Calculated properties

formula	symmetry	theory	energy of formation [eV per atom]
hexagonal TbMn6Ge6	P6/mmm	DFT (r2SCAN)	-0.29